1. LaRhIn$_2$(001) slab (space group No. 63), outermost layer In, subsurface LaRh: r2SCAN surface energy per unit area 1.17 J/m²